DFT results

tetragonal TaPd₂ (I4/mmm) was studied in r2SCAN+SOC, where its formation enthalpy equals -0.45 eV/atom.

Within LDA, orthorhombic InCrS₃ (Cmc2₁) (remark: doubtful: it includes the strain energy of another functional's geometry) is found to have a formation enthalpy of -0.68 eV/atom.

Within HSE06, GdCrO3 (Pnma) (remark: not the ground state; doubtful: it includes the strain energy of another functional's geometry) is found to have a formation enthalpy of -3.01 eV/atom.

Within PBEsol, monoclinic Sr₃Al₂As₄ (C2/m) is found to have a formation enthalpy of -0.91 eV/atom.

Within BEEF-vdW, tetragonal LaNiSiN (P4/nmm) (remark: doubtful: it includes the strain energy of another functional's geometry) is found to have a formation enthalpy of -1.07 eV/atom.

Within HSE06, tetragonal ScHfZrZn₃ (I4/mmm) is found to have a formation enthalpy of -0.29 eV/atom.

monoclinic MgBe₂Hg₉S₆Te₆ (Cm) was studied in HSE06, where its formation enthalpy equals -0.36 eV/atom.

trigonal KScSe₂ (P3̄m1) was studied in WC (remark: doubtful: it includes the strain energy of another functional's geometry), where its formation enthalpy equals -1.61 eV/atom.

Within N12, hexagonal Ta₄Nb₃N₇ (P6̄m2) is found to have a formation enthalpy of -1.11 eV/atom.

orthorhombic Hf₃Co (Cmcm) was studied in LDA (remark: doubtful: it includes the strain energy of another functional's geometry), where its formation enthalpy equals -0.24 eV/atom.

Within AM05, orthorhombic CsPS₃ (Immm) (remark: doubtful: it includes the strain energy of another functional's geometry) is found to have a formation enthalpy of -0.69 eV/atom.

Pt2Se3S (C2/m) was studied in MS-PBEl (remark: doubtful: it includes the strain energy of another functional's geometry), where its formation enthalpy equals -0.30 eV/atom.

Within r2SCAN, Pd3MnS4 (P42/m) is found to have a formation enthalpy of -0.57 eV/atom.

Within SevenNet-l3i5 (machine-learned potential), TiRe3Pd10Cu2 (Pmmm) is found to have a formation enthalpy of 0.12 eV/atom.

Within r2SCAN+SOC, FrCdP (P4/nmm) (remark: doubtful: it includes the strain energy of another functional's geometry) is found to have a formation enthalpy of -0.43 eV/atom.

Within WC, monoclinic SrRh₂Bi₂ (P2₁/m) (remark: doubtful: it includes the strain energy of another functional's geometry) is found to have a formation enthalpy of -0.43 eV/atom.

Within PET-OMAD-S (machine-learned potential), monoclinic Sc₆S₅ (C2/m) is found to have a formation enthalpy of -1.85 eV/atom.

Ba4SbTe2Br (I4/mmm) was studied in r2SCAN, where its formation enthalpy equals -1.99 eV/atom.

Within PBEsol, orthorhombic Cd₂SSe (Pmmn) is found to have a formation enthalpy of -0.51 eV/atom.

Ti2Pt2AlSb (I-42d) was studied in revTPSS (remark: doubtful: it includes the strain energy of another functional's geometry), where its formation enthalpy equals -0.81 eV/atom.

Within MS-B86bl, monoclinic Ga₄Al₄N₇As (Cm) (remark: doubtful: it includes the strain energy of another functional's geometry) is found to have a formation enthalpy of -0.58 eV/atom.

Within r2SCAN-L, hexagonal Sc₂TiB₆ (P6/mmm) (remark: doubtful: it includes the strain energy of another functional's geometry) is found to have a formation enthalpy of -0.92 eV/atom.

Within HSE06, triclinic Cd₂Be₄Se₅S (P1) is found to have a formation enthalpy of -0.85 eV/atom.

Within r2SCAN+rVV10, BaPd2Ge (R-3m) (remark: doubtful: it includes the strain energy of another functional's geometry) is found to have a formation enthalpy of -0.68 eV/atom.

Within r2SCAN, TiPd2Zn3 (P4mm) is found to have a formation enthalpy of -0.43 eV/atom.

monoclinic VFeCo₄B₈ (C2/m) was studied in r2SCAN+rVV10 (remark: doubtful: it includes the strain energy of another functional's geometry), where its formation enthalpy equals -0.35 eV/atom.

Within r2SCAN+rVV10, monoclinic VPd₂NiGe₂ (P2₁/m) (remark: doubtful: it includes the strain energy of another functional's geometry) is found to have a formation enthalpy of -0.33 eV/atom.

Within r2SCAN, tetragonal Rb₂RuCl₄Br₂ (I4/mmm) is found to have a formation enthalpy of -1.43 eV/atom.

tetragonal HfZrCoSi₂ (I4̄m2) was studied in r2SCAN (remark: doubtful: it includes the strain energy of another functional's geometry), where its formation enthalpy equals -0.48 eV/atom.

Within r2SCAN+SOC, Pd4Cu3Sn2 (C2/m) (remark: doubtful: it includes the strain energy of another functional's geometry) is found to have a formation enthalpy of -0.32 eV/atom.

Within LDA, monoclinic MnBe₅Te₆ (Cm) (remark: doubtful: it includes the strain energy of another functional's geometry) is found to have a formation enthalpy of -0.20 eV/atom.

triclinic Hf₃Ti₅C₂N₄ (P1) was studied in PET-OMAD-S (machine-learned potential), where its formation enthalpy equals -1.42 eV/atom.